At the binary-encounter-Bethe (BEB) theory on Hartree-Fock orbitals with an ωB97M-V threshold level, gaseous Cr(CO)4(SMe2) (name: tetracarbonyl(dimethyl sulfide)chromium) (remark: not checked against measurements; its ionization threshold is unsure) shows a total electron-impact ionization cross section at 50 eV of 20.8 Å², a total electron-impact ionization cross section at 70 eV of 22.9 Å², a total electron-impact ionization cross section at 100 eV of 23.2 Å², a total electron-impact ionization cross section at 200 eV of 19.5 Å², a total electron-impact ionization cross section at 500 eV of 12.0 Å² and a total electron-impact ionization cross section at 1000 eV of 7.45 Å².

At the binary-encounter-Bethe (BEB) theory on G0W0 levels//ωB97X-D3(BJ) level, gaseous MoCpF2 (name: (cyclopentadienyl)difluoromolybdenum) (remark: not checked against measurements; a ground state's spin is unsure) shows a total electron-impact ionization cross section at 50 eV of 17.2 Å², a total electron-impact ionization cross section at 70 eV of 18.6 Å², a total electron-impact ionization cross section at 100 eV of 18.6 Å², a total electron-impact ionization cross section at 200 eV of 15.4 Å², a total electron-impact ionization cross section at 500 eV of 9.40 Å² and a total electron-impact ionization cross section at 1000 eV of 5.79 Å².

According to binary-encounter-Bethe (BEB) theory on G0W0 levels//ωB97X-D3(BJ), gaseous LaBr (name: lanthanum monobromide) (remark: not checked against measurements; a ground state's spin is unsure; spin-contaminated) has a total electron-impact ionization cross section at 50 eV of 13.0 Å², a total electron-impact ionization cross section at 70 eV of 12.4 Å², a total electron-impact ionization cross section at 100 eV of 11.1 Å², a total electron-impact ionization cross section at 200 eV of 7.96 Å², a total electron-impact ionization cross section at 500 eV of 4.33 Å² and a total electron-impact ionization cross section at 1000 eV of 2.55 Å².

According to binary-encounter-Bethe (BEB) theory on G0W0 levels//ωB97X-D3(BJ), gaseous TaCl3(OtBu) (name: (tert-butoxo)trichlorotantalum) (remark: not checked against measurements) has a total electron-impact ionization cross section at 50 eV of 26.4 Å², a total electron-impact ionization cross section at 70 eV of 27.9 Å², a total electron-impact ionization cross section at 100 eV of 27.0 Å², a total electron-impact ionization cross section at 200 eV of 21.2 Å², a total electron-impact ionization cross section at 500 eV of 12.4 Å² and a total electron-impact ionization cross section at 1000 eV of 7.48 Å².

According to binary-encounter-Bethe (BEB) theory on G0W0 levels//ωB97X-D3(BJ), gaseous SnMe2(tBu) (name: (tert-butyl)dimethyltin) (remark: not checked against measurements) has a total electron-impact ionization cross section at 50 eV of 22.7 Å², a total electron-impact ionization cross section at 70 eV of 23.4 Å², a total electron-impact ionization cross section at 100 eV of 22.2 Å², a total electron-impact ionization cross section at 200 eV of 17.0 Å², a total electron-impact ionization cross section at 500 eV of 9.70 Å² and a total electron-impact ionization cross section at 1000 eV of 5.81 Å².

According to binary-encounter-Bethe (BEB) theory on G0W0 levels//ωB97X-D3(BJ), gaseous TiMeF (name: fluoro(methyl)titanium) (remark: not checked against measurements) has a total electron-impact ionization cross section at 50 eV of 8.32 Å², a total electron-impact ionization cross section at 70 eV of 8.88 Å², a total electron-impact ionization cross section at 100 eV of 8.81 Å², a total electron-impact ionization cross section at 200 eV of 7.28 Å², a total electron-impact ionization cross section at 500 eV of 4.45 Å² and a total electron-impact ionization cross section at 1000 eV of 2.75 Å².

According to binary-encounter-Bethe (BEB) theory on G0W0 levels//ωB97X-D3(BJ), gaseous AlCl2(NMe3) (name: dichloro(trimethylamine)aluminium) (remark: not checked against measurements) has a total electron-impact ionization cross section at 50 eV of 20.6 Å², a total electron-impact ionization cross section at 70 eV of 21.3 Å², a total electron-impact ionization cross section at 100 eV of 20.4 Å², a total electron-impact ionization cross section at 200 eV of 15.7 Å², a total electron-impact ionization cross section at 500 eV of 9.01 Å² and a total electron-impact ionization cross section at 1000 eV of 5.41 Å².

According to binary-encounter-Bethe (BEB) theory on G0W0 levels//ωB97X-D3(BJ), gaseous InH2(OH2) (name: aquadihydridoindium) (remark: not checked against measurements) has a total electron-impact ionization cross section at 50 eV of 7.96 Å², a total electron-impact ionization cross section at 70 eV of 8.31 Å², a total electron-impact ionization cross section at 100 eV of 8.08 Å², a total electron-impact ionization cross section at 200 eV of 6.60 Å², a total electron-impact ionization cross section at 500 eV of 4.06 Å² and a total electron-impact ionization cross section at 1000 eV of 2.52 Å².

At the binary-encounter-Bethe (BEB) theory on G0W0 levels//ωB97X-D3(BJ) level, gaseous TeMe2 (name: dimethyltellurium) (remark: not checked against measurements) shows a total electron-impact ionization cross section at 50 eV of 12.4 Å², a total electron-impact ionization cross section at 70 eV of 12.4 Å², a total electron-impact ionization cross section at 100 eV of 11.5 Å², a total electron-impact ionization cross section at 200 eV of 8.58 Å², a total electron-impact ionization cross section at 500 eV of 4.80 Å² and a total electron-impact ionization cross section at 1000 eV of 2.85 Å².

At the binary-encounter-Bethe (BEB) theory on G0W0 levels//ωB97X-D3(BJ) level, gaseous V(OiPr)3 (name: triisopropoxovanadium) (remark: not checked against measurements) shows a total electron-impact ionization cross section at 50 eV of 33.5 Å², a total electron-impact ionization cross section at 70 eV of 35.9 Å², a total electron-impact ionization cross section at 100 eV of 35.4 Å², a total electron-impact ionization cross section at 200 eV of 28.7 Å², a total electron-impact ionization cross section at 500 eV of 17.1 Å² and a total electron-impact ionization cross section at 1000 eV of 10.5 Å².

At the binary-encounter-Bethe (BEB) theory on G0W0 levels//ωB97X-D3(BJ) level, gaseous La(NMe2)3 (name: tris(dimethylamido)lanthanum) (remark: not checked against measurements) shows a total electron-impact ionization cross section at 50 eV of 32.4 Å², a total electron-impact ionization cross section at 70 eV of 33.8 Å², a total electron-impact ionization cross section at 100 eV of 32.6 Å², a total electron-impact ionization cross section at 200 eV of 25.5 Å², a total electron-impact ionization cross section at 500 eV of 14.8 Å² and a total electron-impact ionization cross section at 1000 eV of 8.90 Å².

According to binary-encounter-Bethe (BEB) theory on G0W0 levels//ωB97X-D3(BJ), gaseous BMe(NMe2) (name: (dimethylamido)(methyl)boron) (remark: not checked against measurements) has a total electron-impact ionization cross section at 50 eV of 13.2 Å², a total electron-impact ionization cross section at 70 eV of 13.8 Å², a total electron-impact ionization cross section at 100 eV of 13.4 Å², a total electron-impact ionization cross section at 200 eV of 10.5 Å², a total electron-impact ionization cross section at 500 eV of 6.08 Å² and a total electron-impact ionization cross section at 1000 eV of 3.67 Å².